Calculated properties

MS-B86bl predicts that Te incorporated on the Hg sublattice in Cu$_2$HgSiS$_4$ (space group Pmn2$_1$) (1/4 substitution) has a net spin magnetic moment per cell of 2 μB and a highest spin moment of any atom of 0.484 μB.
r2SCAN predicts that neutral interstitial N in Hf$_3$Zr$_2$CN$_4$ (space group C2/m) (supercell size: 30 atoms) has a near-Fermi-level density of states (DOS, window half-width ≈ 0.4 eV) of 0.280 states/eV per atom.
PET-MAD-S 1.6 (machine-learned potential) gives Sn$_3$Cu$_2$Ag (space group R$\bar{3}$c) a bulk elastic modulus of 77 GPa.
PBEsol gives a neutral C interstitial in PuH2 (space group Fm-3m) (24-atom cell) (remark: not the ground state) a near-Fermi-level density of states (DOS, window half-width ≈ 0.4 eV) of 1.640 states/eV per atom, a DOS spin polarization near E$_F$ of 90.12 %, a net spin magnetic moment per cell of 41.24 μB and a highest spin moment of any atom of 4.137 μB.
PBEsol predicts that a slab model of the (100) surface of ordered Ca$_3$Ga$_{0.5}$Al$_{0.5}$ (film thickness ca. 13 Å, Miller indices {110} in the underlying tetragonal lattice, Cd substitution at the outermost Al positions) has a mean nearest-neighbour distance of 3.284 angstrom, a thickness t measured between outermost atomic centres of 10.61 angstrom and a nearest-neighbor distance between a substituted site and the rest of the film of 3.170 angstrom.
HSE06 gives Ta incorporated on the Nb sublattice (3-fold site) in LiBa$_5$Nb$_4$O$_{15}$ (space group R$\bar{3}$m) (1/4 substitution) (remark: doubtful: it includes the strain energy of another functional's geometry) a substitutional energy of -0.6 eV.
GAM gives Y$_3$IrO(100) surface (space group Cmcm) (slab thickness = 7.3 Å) a near-Fermi-level density of states (DOS, window half-width ≈ 0.2 eV) of 0.712 states/eV per atom.
HISS gives Ca$_3$Ga$_2$Ge$_4$(010) surface (space group C2/m) (slab thickness = 8.2 Å) (remark: doubtful: the cells may differ in a second way, such as a distortion that only some of them made, so their differences needn't come from the stated change) a near-Fermi-level density of states (DOS, window half-width ≈ 0.2 eV) of 0.187 states/eV per atom.
r2SCAN predicts that Sr incorporated on the Ca sublattice in Ca$_2$LaIn$_9$ (space group P4/mmm) (1/4 substitution) has a cell parameter a of 4.744 angstrom, a c of 14.13 angstrom, an avg. dopant–NN distance (12 neighbors) of 3.367 angstrom and a per-atom volume change ΔV/V$_0$ of 1.532 %.
OFR2 predicts that LaZrNi$_2$Ge$_2$ (space group P$\bar{3}$m1) (remark: doubtful: it includes the strain energy of another functional's geometry) has a ΔE$_f$ of -0.8 eV per atom.
HISS gives Ag$_2$HgGeS$_3$Te(010) surface (space group Cm) (slab thickness = 4.0 Å) a calculated bandgap of 2.9 eV.
PBEsol predicts that NdAuSb$_2$ (space group P4/nmm) has a cell volume per atom of 24 Å^3/atom.
r2SCAN gives the (100) surface of SrAu2SnS4 (space group I222) (6.5 Å film) a γ$_{surf}$ of 0.3 J m⁻².
HSE06 gives the (11-20) surface of HfAuZn4 (space group P6/mmm) (6.4 Å film) (remark: doubtful: it includes the strain energy of another functional's geometry) a γ$_{surf}$ of 1.3 J m⁻².
LDA gives Mg$_3$La$_3$Pt$_2$Pd (space group P$\bar{6}$2m) a near-Fermi-level density of states (DOS, window half-width ≈ 0.2 eV) of 0.746 states/eV per atom.
LDA gives HgPbO$_3$(11$\bar{2}$0) surface (space group R$\bar{3}$) (slab thickness = 8.7 Å) (remark: doubtful: it includes the strain energy of another functional's geometry) a γ$_{surf}$ of 0.9 J m⁻².